Q: What does SCAN give for the point defect Al_Te (q = 0) in Al₂SnTe (I4̄2d) (32-atom cell) (remark: doubtful: the moment doesn't fit the electron count, so bands are partly filled on this k-mesh)?
A: The calculated largest eigenvalue gap in the neighborhood of the Fermi level is 0.458 eV and the calculated electronic gap between occupied and empty levels is 0.000 eV.

Task: estimate the r2SCAN meta-GGA result for the point defect V_Zn (q = 0) in Cd₂ZnSeTe₂ (I4̄m2) (30-atom cell).
Answer: calculated largest eigenvalue gap in the neighborhood of the Fermi level 1.177 eV and calculated electronic gap between occupied and empty levels 0.000 eV